Crystal, Space group, System, Functional, Smallest nearest-neighbour separation between titanium atoms [Å], Shortest Ti–Al distance [Å], Shortest Ti–Ru distance [Å], Smallest nearest-neighbour separation between aluminum atoms [Å], Shortest Al–Ru distance [Å], Smallest nearest-neighbour separation between ruthenium atoms [Å]
cubic RuAl (ruthenium aluminide), Pm-3m, "random substitution of aluminum by titanium, 6.1 per 100 lattice sites, or 12% of the Al sites", DFT (PBEsol), 3.02, 2.93, 2.56, 2.95, 2.56, 2.93